First-principles data

[HSE06] hafnium oxide (HfO2) [Pca2_1, orthorhombic], Si dopant on a Hf site complexed with a C dopant on an O site, charge +1, spin 1/2, on the O site with 4 Hf at a mean 2.18 Å, about C1 symmetry, nucleus: O with 3 Hf at 2.02 to 2.14 Å, 3.14 Å from the atom with the most spin (remark: the electron may be partly the host's own): p-orbital spin population in the atom's PAW sphere = 0.014 electrons
[r²SCAN with half a core hole] amorphous Ga-Zn-O with Ga:Zn = 2:1, O atom (neighbours Ga at 1.82 Å (which has 4 O), Ga at 1.84 Å (4 O), Zn at 2.05 Å (4 O)), sample 4, generated by quenching, no defect introduced, smeared by 1 eV, energy axis anchored to the peak position measured for ZnO (remark: such values missed their lab check; a learned potential made the glass): leading-edge position of the O K-edge XAS at σ_abs = 0.25 Mb = 532.82 eV, intensity-weighted mean energy of the O K-edge absorption (528–548 eV) = 539.16 eV, photon energy of the 1st of 2 absorption maxima at the oxygen K edge = 538.4 eV, E_peak (O K-edge XAS, 2nd of 2 peaks) = 544.2 eV
[HISS] Hf on Si's site near the interface of monoclinic HfO2(001) on amorphous SiO2, 0.9 Å into the amorphous SiO2 from interface 2, at a site bonded to 4 O (remark: one site in one model; one charge is only metastable; the same calculation in HSE06 missed its lab check): (-1/-2) charge transition level above the VBM of monoclinic HfO2 = 7.04 eV
[PBEsol + harmonic transition-state theory on rescaled r²SCAN geometries and vibrations] TiSi2 [Fddd], P migration by the interstitial mechanism, at rest P takes a site of Si and pushes that atom out, with a the shortest axis and c the longest, in the fastest direction, along [100] (remark: not checked against measurements; the lowest interstitial has a host atom off its site, which may take a high barrier to reach; in the undisturbed crystal it would dissolve less, bind to vacancies more strongly and perhaps move faster; one saddle of the network is mostly a move of host atoms, with an assumed prefactor; an unconverged hop may be higher; most of the impurity would be trapped at vacancies, so a measured diffusivity would be lower): log10 of the diffusion coefficient in m²/s at 100 °C = -12.9, log10 of the diffusion coefficient in m²/s at 400 °C = -10.7, log10 of the diffusion coefficient in m²/s at 800 °C = -9.9, diffusion activation energy Q (from the slope of the Arrhenius plot at 400 °C) = 0.34 eV
[r²SCAN on r²SCAN+rVV10 geometries] clean (-111)-oriented monoclinic ZrO2 surface, Cl atom (in Cl3Si; bonded to Si, and to Zr of the surface; Cl-Si 2.13 Å, Cl-surface Zr 3.11 Å) of the adsorbed product of the step SiCl3* → SiCl2* + Cl* (earlier: Si2Cl6 dissociates at its bond to SiCl3; SiCl3 = trichlorosilyl), surface coverage 0.75 nm⁻² (remark: the product may have lower forms): net Bader charge of the chlorine atom in the ground state = -0.74 e, final-state partial charge on Cl from Bader analysis, including the charge of the core hole = -0.02 e, increase in the adsorbate's Bader electron population with the core hole (an overestimate of the charge transfer) = 0.20
[r²SCAN molecular dynamics] bare α-quartz SiO2(0001), closed by siloxane bridges, one impact of a neutral 25 eV Kr atom, incident along the normal, aimed at a point 0.1 Å from the highest Si atom, on a line that passes 1.57 Å from O at the top and 1.51 Å from O 0.1 Å below the top, slab at 0 K, depths below the host's highest atom, negative above it (remark: one trajectory, not a mean): substrate kinetic energy Ek at 106.8 fs = 8.29 eV, substrate kinetic energy Ek at 147.7 fs = 6.65 eV, substrate kinetic energy Ek at 187.7 fs = 7.28 eV, substrate kinetic energy Ek at 523 fs = 2.72 eV
[PBEsol] perovskite (SrTiO3)_8 containing 2 Sr-site Ba and 2 Ti-site Hf, 1 SQS, stress = 0, SG Cc, pseudocubic a ≤ b ≤ c (remark: the same calculation in PBEsol on the r2SCAN+rVV10 structure missed its lab check): high-frequency dielectric constant along a = 5.57, optical dielectric constant along the b axis = 5.57, ε∞ along c = 5.32
[r²SCAN] wurtzite gallium nitride [P6_3mc, hexagonal], H interstitial defect complexed with a Si dopant on a Ga site, overall spin moment 1 μB when the defect charge is +1, 0 μB when it is 0 (remark: one charge is never the lowest (negative U); the pair isn't bound at some charges; such energies were too low in their lab check): vertical photoluminescence energy for electron capture at charge +1 = 0.42 eV, Franck-Condon photoionization energy for hole release from charge +1 = 1.95 eV
[rev-vdW-DF2] interstitial F beneath the Al-terminated (110) surface of γ-TiAl, indices of the four-atom cell, the most weakly bound atom of an adsorbed layer of 4.4 F atoms/nm² (3 per cell), with the others left on the surface, most stable site up to 2.15 Å deep: F vibrational frequency (lowest of three modes, frozen lattice) = 254 cm^-1, second lowest of the three F normal-mode frequencies in a rigid host = 275 cm^-1, frozen-host frequency of the hardest of the three vibrational modes of the fluorine atom = 435 cm^-1
[r²SCAN] amorphous In-Zn oxide (In:Zn = 5:1), O atom (bonded to 3 In; to 4 In without the defect; 3.05 Å from the defect) at an O vacancy (charge +2; the missing O was bonded to 1 In and 2 Zn; nearest metals In at 2.2 Å, Zn at 2.3 Å, Zn at 2.5 Å, In at 3.2 Å and In at 3.7 Å) (remark: such values missed their lab check; a learned potential made the glass): C_Q (e²qQ/h) of ¹⁷O = -3.91 MHz, electric field gradient asymmetry parameter = 0.88
[r²SCAN] zinc oxide (ZnO) [P6_3mc, hexagonal], wurtzite phase, under uniaxial compressive stress in the [2-1-10] direction (remark: not checked against measurements; approximate; only a few wavevectors were tested): σ_true at first loss of stability (elastic instability) = 21.7 GPa, compressive engineering strain at first instability = 13.8 %
[r²SCAN with semicore states] non-crystalline In–Ga–Zn oxide with [In]:[Ga]:[Zn] = 2:1:2, O atom (bonded to 1 In, 1 Ga and 1 Zn at 1.85 to 2.07 Å), melt-quench model no. 6, without defects (remark: such values missed their lab check; a learned potential made the glass): C_Q (e²qQ/h) of ¹⁷O = 5.14 MHz
[r²SCAN] hexagonal lanthanum oxide, Zr dopant on a La site complexed with an Al dopant on a La site, charge +1, C1 but nearly Cs symmetry, local vibrational mode: the highest of 4 found about its light atoms (remark: its lab check passed, but had no case like this): ¹⁶O → ¹⁸O isotope shift of the harmonic frequency for an O atom 1.80 Å from the defect Al atom = -5.3 cm^-1
[DD-PBE0 on HSE06 geometries] c-silicon, substitutional Cl dopant, charge 0, spin 1/2, about C1 symmetry, nucleus: Si with 3 Si at 2.31 Å, 4.35 Å from the atom with the most spin (remark: may be spin-contaminated): local spin population from Voronoi analysis = -0.242 electrons
[HISS] beta-Ga2O3 [C2/m], Zr on Ga's site next to a vacancy of O, on the Ga site with 6 O neighbours at a mean 2.00 Å and the O site with 3 Ga neighbours at a mean 1.87 Å, net spin 0 μB at charge +1 and 1 μB at charge 0 (remark: the pair isn't bound at some charges): total mass-weighted distortion ΔQ (+1/0) = 4.13 amu^½ Å, maximum displacement of any atom between the q = +1 and q = 0 geometries = 0.33 Å
[PBE0-D4//rev-vdW-DF2] solid Bi2(Et)4Te, crystallizing as discrete molecules in P43212, with Z = 4 for the primitive cell (remark: the same calculation in rev-vdW-DF2 missed its lab check on differences between like compounds): ΔE_sub (static, no vibrations) = 136.8 kJ/mol, ΔH_sub(298 K) = 133.3 kJ/mol, D4 London dispersion contribution to the sublimation energy (no vibrations) = 124.9 kJ/mol
[r²SCAN on HSE06 geometries] alpha-alumina [R-3c, rhombohedral], Rh dopant on an Al site, charge -2, spin 1, about C3 symmetry, nucleus: Al with 6 O at 1.81 to 2.08 Å, 2.75 Å from the atom with the most spin, mean of 3 alike: quadrupole coupling constant CQ(²⁷Al) = -3.02 MHz, local spin population from Voronoi analysis = -0.001 electrons
[r²SCAN] cubic boron arsenide, Ni dopant on a B site, overall spin moment 2 μB when the defect charge is -1, 1 μB when it is -2: total mass-weighted distortion ΔQ (-1/-2) = 1.72 amu^½ Å, maximum displacement of any atom between the q = -1 and q = -2 geometries = 0.11 Å
[r²SCAN+rVV10] Si3N4(0001) (β phase, OH: 6.0 nm⁻², NH: 6.0 nm⁻²), surface N atom (bonded to 2 H and 2 Si; donating 2 H bonds to O; 1.3 Å below the adsorbate-free surface's top heavy atom) beside intact adsorbed Si2Cl6, surface coverage 0.67 nm⁻² (remark: the surface is metastable, as it has a lower form; partly dissociated, with a bond stretched by over 18%; a bond of the surface opens): internuclear distance of the nitrogen-hydrogen bond = 1.03 Å, internuclear distance of the nitrogen-silicon bond = 1.85 Å, shortest donated H-bond distance d(H···O) = 1.93 Å
[r²SCAN] MoSi2 [I4/mmm], Mo on Si's site paired with one Si vacancy (remark: this method missed its lab check on diffusion in compounds; a lower path may exist; uses lower magnetic states in which it wasn't relaxed; may not be converged with the cell's size): Ea of diffusion along [001], formation energy included, stoichiometric material at 300 °C = 8.94 eV
[r²SCAN] non-crystalline In–Ga–Zn oxide with [In]:[Ga]:[Zn] = 1:4:1, Ga atom (bonded to 5 O; 3.86 Å from the defect) at an O vacancy holding one H (charge +1; as H on metal; the missing O was bonded to 1 In and 3 Ga; nearest metals Ga at 1.9 Å, Ga at 2.1 Å, Ga at 2.5 Å, In at 2.5 Å and Ga at 3.2 Å) (remark: such values missed their lab check; a learned potential made the glass): ⁷¹Ga QCC (C_Q) = -17.9 MHz, electric field gradient asymmetry parameter = 0.47
[r²SCAN-D4/SMD//B3LYP-D4] reaction of Si(OH)3(OSi(OSiH3)3) with H3PO4 in water to give Si(OH)3(OP(O)(OH)2) and Si(OH)(OSiH3)3, pure water as a continuum only, non-dissociated solutes at 1 mol/L (remark: checked against only a few measurements): G(products) − G(reactants) at 25 °C = 12.0 kJ/mol
[r²SCAN ΔSCF] 4H-silicon carbide [P6_3mc, hexagonal], N dopant on a C site complexed with a Ga dopant on a Si site, 4H polytype, charge 0, on the Si site with 4 C at 1.89 to 1.90 Å and the C site with 4 Si at 1.88 to 1.90 Å, atom: N with 3 Si at 1.85 Å and 1 Ga at 2.09 Å, part of the defect (remark: such values missed their lab check): N 1s XPS chemical shift vs. N on the C site (q = +1) = -0.94 eV, N 1s BE shift due to initial-state effects, relative to the N-on-C defect at q = +1 = -0.97 eV, final-state contribution to the N 1s core-level shift relative to N on the C site in charge state +1 = 0.03 eV
[PBEsol on HSE06 geometries] C-type yttrium oxide, O vacancy complexed with a N dopant on an O site, charge 0, spin 1/2, about C1 symmetry, nucleus: Y with 4 O at 2.19 to 2.38 Å and 1 N at 2.20 Å, 3.71 Å from the atom with the most spin: local spin population from Voronoi analysis = 0.114 electrons